Simulation summary

AlMe3 adsorbed on bare cubic TaN(100), distorted, molecular adsorption, coverage 0.65 nm⁻² by r2SCAN+rVV10 (remark: the thin slab distorts; the surface is metastable, as it has a lower form) → length of the shortest adsorbate-to-surface C-Ta bond 2.53 Å, length of the shortest adsorbate-to-surface H-Ta bond 2.28 Å, length of the shortest adsorbate-to-surface Al-N bond 1.91 Å, largest Al-C bond length change upon adsorption 0.083 Å